| crystal | space group | method | resistivity at 300 K [μΩ cm] |
|---|---|---|---|
| Pd2AuIn | I4/mmm, no. 139 | PBEsol | 5 |
| Sc2SnC MAX phase | - | r2SCAN | 35 |
| ZrTeSe | P-3m1, no. 164 | PBEsol | 75 |
| BaAuPb3 | I4mm | r2SCAN | 30 |